| formula | space group | system | method | remark | result | measured |
|---|---|---|---|---|---|---|
| famatinite Ga0.75Al0.25As | - | - | SCAN | - | hole effective mass mh* harmonically averaged over directions 0.139 m_0 | - |
| ScInAlN3 | P3m1, no. 156 | - | DFT (PBE) | doubtful | hole effective mass mh* harmonically averaged over directions 0.709 m_0 | - |
| ordered Hf0.75Zr0.25O2 | Amm2, no. 38 | - | DFT (r2SCAN) | doubtful | hole effective mass mh* harmonically averaged over directions 1.622 m_0 | - |
| TaPV2O10 | P4, no. 75 | - | DFT (PBEsol) | doubtful | hole effective mass mh* harmonically averaged over directions 1.486 m_0 | - |
| ordered AlP0.75As0.25 | Cm, no. 8 | - | DFT (r2SCAN) | - | hole effective mass mh* harmonically averaged over directions 0.336 m_0 | - |
| ordered Ge0.25Si0.75 | P3m1, no. 156 | (0001) biaxial strain, ε = +2.4% | DFT (PBEsol) | doubtful: the gap is so narrow that the bands may be inverted | hole effective mass mh* harmonically averaged over directions 0.175 m_0 | - |
| beta-SnS | Cmcm, no. 63 | under uniaxial strain of +2.4% in the [001] direction, other dimensions fixed | rev-vdW-DF2 | - | hole effective mass mh* harmonically averaged over directions 0.134 m_0; E(ε) − E(0) 3.420 meV per atom; uniaxial stress (tension positive) 1.945 GPa | unstrained SnS (orthorhombic, Pnma): hole mass 0.95 m_e (density-of-states) |
| In3GaSe3S | - | sheet, +0.75% biaxial strain in its plane | DFT-LDA | doubtful | hole effective mass mh* harmonically averaged over directions 4.424 m_0 | - |
| HfSiO4 | P-6m2, no. 187 | (0001) biaxial strain, ε = -1.5% | AM05 | doubtful | hole effective mass mh* harmonically averaged over directions 1.962 m_0 | - |
| GeSi7 | Pmm2 | +1.5% shear strain between [100] and [010] | DFT (PBEsol) | - | hole effective mass mh* harmonically averaged over directions 0.206 m_0; E(ε) − E(0) 0.664 meV per atom; shear stress 0.694 GPa | - |
| Al2TeSe | R3m | - | r2SCAN+rVV10 | - | hole effective mass mh* harmonically averaged over directions 0.368 m_0 | - |
| cubic CsSnBr3 | Pm-3m, no. 221 | (001) biaxial strain, ε = +1.6% | DFT (PBEsol) | - | hole effective mass mh* harmonically averaged over directions 0.042 m_0; mean in-plane stress (negative in compression) 0.844 GPa | - |